When La2Ni3PdAu3 (Cm) is calculated with WC, the D(E) averaged from about 0.4 eV below to about 0.4 eV above E_F is 0.601 states/eV per atom. We ran HISS on the neutral V_{P} defect (next to 3 B) in InB4P5 (Cm) (30-atom cell) and found that its D(E) averaged from about 0.4 eV below to about 0.4 eV above E_F is 0.094 states/eV per atom. We ran HSE06+D3(BJ) on VMo2NbS8 (Cm) and found that its D(E) averaged from about 0.4 eV below to about 0.4 eV above E_F is 0.327 states/eV per atom. We ran DFT (r2SCAN) on a neutral S interstitial in Mg2In3MnS8 (R-3m) (28-atom cell) and found that its D(E) averaged from about 0.4 eV below to about 0.4 eV above E_F is 0.107 states/eV per atom, its DOS spin polarization near E_F is 89.24 %, its M_tot per cell is 8 μ_B and its highest spin moment of any atom is 3.864 μ_B. When the neutral Ag_{Al} defect in La3AgAl3Ge2 (P31m) (27-atom cell) is calculated with N12, the D(E) averaged from about 0.4 eV below to about 0.4 eV above E_F is 0.506 states/eV per atom. We ran r2SCAN+SOC on As substituting for Ir in NbIr (P4/mmm) (1 in 16) and found that its D(E) averaged from about 0.4 eV below to about 0.4 eV above E_F is 0.738 states/eV per atom. When RuCo2Cu4Au2 (Immm) is calculated with DFT (r2SCAN) (remark: doubtful), the D(E) averaged from about 0.4 eV below to about 0.4 eV above E_F is 0.622 states/eV per atom. When the neutral V_{Zn} defect (4-fold site) in La2Cu4Zn3Ga (P-4m2) (30-atom cell) is calculated with DFT (r2SCAN), the D(E) averaged from about 0.4 eV below to about 0.4 eV above E_F is 0.624 states/eV per atom. When the Pd_{Mo} defect in molybdenum diphosphide (Cmc2_1) (1 in 12) is calculated with r2SCAN+rVV10, the D(E) averaged from about 0.4 eV below to about 0.4 eV above E_F is 0.206 states/eV per atom. We ran HSEsol on the S_{Te} defect (site 3 of 3) in Y8Sb3Te4 (C2/m) (1 in 8) and found that its D(E) averaged from about 0.4 eV below to about 0.4 eV above E_F is 0.366 states/eV per atom. When the neutral Yb_{Cd} defect in YbCdGe (P31m) (27-atom cell) is calculated with DFT (r2SCAN) (remark: doubtful), the D(E) averaged from about 0.4 eV below to about 0.4 eV above E_F is 0.091 states/eV per atom. We ran DFT (r2SCAN) on Fe substituting for Ni in NiAg2CuO4 (P2/m) (1 in 4) (remark: doubtful: the cell isn't fully relaxed) and found that its D(E) averaged from about 0.4 eV below to about 0.4 eV above E_F is 0.279 states/eV per atom, its DOS spin polarization near E_F is -0.12 %, its M_tot per cell is 13.09 μ_B and its highest spin moment of any atom is 1.885 μ_B. We ran DFT (PBEsol) on a neutral Cu-on-Ti antisite in TiCu2Ge (P4/mmm) (32-atom cell) and found that its D(E) averaged from about 0.4 eV below to about 0.4 eV above E_F is 0.553 states/eV per atom. When HfZrV4 (F-43m) is calculated with hybrid DFT (HSE06), the D(E) averaged from about 0.4 eV below to about 0.4 eV above E_F is 1.567 states/eV per atom. We ran DFT (r2SCAN) on the Ru_{Ir} defect (site 2 of 3) in La2Ir5B4 (Fmmm) (1 in 15) and found that its D(E) averaged from about 0.4 eV below to about 0.4 eV above E_F is 0.223 states/eV per atom. We ran DFT (r2SCAN) on Fe2Co5Pt (R3m) and found that its D(E) averaged from about 0.4 eV below to about 0.4 eV above E_F is 0.800 states/eV per atom, its DOS spin polarization near E_F is -66.04 % and its highest spin moment of any atom is 2.969 μ_B. We ran DFT (PBEsol) on Co substituting for Ni in NbNi2Si2 (I4/mmm) (1 in 10) and found that its D(E) averaged from about 0.4 eV below to about 0.4 eV above E_F is 0.596 states/eV per atom, its DOS spin polarization near E_F is -1.76 %, its M_tot per cell is 0.659 μ_B and its highest spin moment of any atom is 0.288 μ_B. When TiNb5Al2C4 (P3m1) is calculated with AM05, the D(E) averaged from about 0.4 eV below to about 0.4 eV above E_F is 0.321 states/eV per atom. When Sr2MgPt2Sn3 (Cm) is calculated with DFT (PBEsol), the D(E) averaged from about 0.4 eV below to about 0.4 eV above E_F is 0.381 states/eV per atom. When the neutral V_{Al} defect (site 2 of 3) in W2MoAl3N6 (P3m1) (48-atom cell) is calculated with DFT (r2SCAN), the D(E) averaged from about 0.4 eV below to about 0.4 eV above E_F is 0.323 states/eV per atom, the DOS spin polarization near E_F is -7.22 % and the highest spin moment of any atom is 0.456 μ_B. We ran BEEF-vdW on a neutral Ti-on-Te antisite (site 2 of 4) in Hf3TiSe4Te4 (P3m1) (36-atom cell) and found that its D(E) averaged from about 0.4 eV below to about 0.4 eV above E_F is 0.502 states/eV per atom. When the neutral Zr_{Pt} defect (next to 4 Al and 8 Pt) in ZrPt6Al (P4/mmm) (32-atom cell) is calculated with optPBE-vdW, the D(E) averaged from about 0.4 eV below to about 0.4 eV above E_F is 0.352 states/eV per atom. When Ba2CaAu (R3m) is calculated with DFT (PBEsol), the D(E) averaged from about 0.4 eV below to about 0.4 eV above E_F is 1.085 states/eV per atom. When the Ge_{Au} defect in L10 AuCu (P4/mmm) (1 in 16) is calculated with HSE12 (remark: doubtful: it relaxed to a cell whose proportions differ from the given one's by over 8%), the D(E) averaged from about 0.4 eV below to about 0.4 eV above E_F is 0.215 states/eV per atom. We ran r2SCAN-L on CdSn7O8 (Pmm2) and found that its D(E) averaged from about 0.4 eV below to about 0.4 eV above E_F is 0.101 states/eV per atom. We ran DFT (r2SCAN) on Si substituting for Al (site 1 of 2) in HfZrPd2Cu2Al2 (P-4m2) (1 in 8) and found that its D(E) averaged from about 0.4 eV below to about 0.4 eV above E_F is 0.337 states/eV per atom. We ran BLYP on Pt3Al (I4/mcm) and found that its D(E) averaged from about 0.4 eV below to about 0.4 eV above E_F is 0.514 states/eV per atom. When Y5TeSe5 (P-1) is calculated with MGGAC, the D(E) averaged from about 0.4 eV below to about 0.4 eV above E_F is 0.337 states/eV per atom. When C substituting for N (site 3 of 4) in Zr3Ti5N8 (R-3m) (12.5% C) is calculated with TASK, the D(E) averaged from about 0.4 eV below to about 0.4 eV above E_F is 0.342 states/eV per atom. We ran BEEF-vdW on the neutral Ge_{Cu} defect (5-fold site) in La2PdCu3Ge4 (P-4m2) (30-atom cell) and found that its D(E) averaged from about 0.4 eV below to about 0.4 eV above E_F is 0.405 states/eV per atom. We ran DFT (r2SCAN) on the neutral V_{Cr} defect in ZnB2CrO6 (R-3) (40-atom cell) and found that its D(E) averaged from about 0.4 eV below to about 0.4 eV above E_F is 0.264 states/eV per atom, its DOS spin polarization near E_F is 96.63 %, its M_tot per cell is 2 μ_B and its highest spin moment of any atom is 1.714 μ_B. We ran DFT (LDA) on the neutral V_{Si} defect (site 2 of 11) in Ge4Si11C (Cm) (32-atom cell) and found that its D(E) averaged from about 0.4 eV below to about 0.4 eV above E_F is 0.158 states/eV per atom.